r2SCAN predicts that Ni₁₈Ge₇Si₂ [R3m] has a magnetic moment per atom of 0.00 μB/atom.

PET-MAD corrected by r²SCAN+U, by classical dynamics gives silver tantalate (AgTaO₃) [R3̄c] (element: O, temperature: 1200, vacancies: 2) a log₁₀ Dtr of O (or upper bound) at 1200 K for a vacancy fraction of 2% on its sublattice (classical MD, DFT-corrected potential) of -7.24 cm²/s, a log σ_ion (or upper bound) for O at T = 1200 K and 2% O-site vacancy concentration of -1.73 log₁₀ of S/cm and an Arrhenius barrier E_act for O diffusion at a vacancy fraction of 2% on O sites, by MD with a DFT-corrected force field of 0.75 eV.

r2SCAN gives hafnium tin boride (Hf₅Sn₂B₈) [P6̄m2] a ⟨γ⟩_Wulff of 1.34 J m-2, a proportion of the equilibrium particle surface occupied by the dominant facet type of 64 %, a degree of flatness of the equilibrium particle shape of 3.49, an elongation of the Wulff shape of 1, a particle sphericity from the Wulff construction of 0.71 and a nanoparticle formation energy (size 5 nm) of -0.702 eV per atom.

r2SCAN predicts that strontium palladium arsenide (SrPd₂As₂) [I4/mmm] has a calculated density of 7.52 g cm⁻³, a formation energy with respect to competing phases of 1 meV/atom, an E_coh per atom of 3.99 eV per atom and a density of states at the Fermi level of 0.37 per eV per atom.

r²SCAN+rVV10 predicts that the (02-21) surface of Li3Sb(OH)6Cl2 [R-3m] has a surface energy per unit area of 0.41 J m-2.

r2SCAN gives cesium scandium telluride (CsSc₆Te₈) [P2/m] a heat of formation of -1.43 eV per atom.

r²SCAN+U+rVV10 gives copper germanate (CuGeO₃) [C2/m] a heat of formation of -1.42 eV per atom.

HSE06 predicts that La2NpO6 [Fddd] has a calculated bandgap of 2.46 eV.